Simulation summary

Crystal, Symmetry, Case, Theory, Strain-induced change in total energy [meV/atom], Mean biaxial stress (tension positive) [GPa]
TiSOCl6, #2, (001) in-plane biaxial strain of -2%, rev-vdW-DF2, 1.469, -0.367
niobium boride (Nb5B6), #65, (100) in-plane biaxial strain of -2.4%, PET-OMAD-S (machine-learned potential), 21.11, -13.91